DFT results

A Cl atom (bonded to Ti, and to Hf of the surface) of intact adsorbed TiCl4 on amorphous HfO2 with a surface OH density of 6.7 nm⁻² (0.84 nm⁻² coverage) was studied in r²SCAN+rVV10 (remark: one small patch, and a learned potential made the glass; a bond of the surface opens), where its Cl-Ti bond distance equals 2.49 Å, its adsorbate–surface Cl–Hf bond length equals 2.65 Å and its perpendicular height above the outermost heavy atom of the adsorbate-free substrate equals -0.7 Å.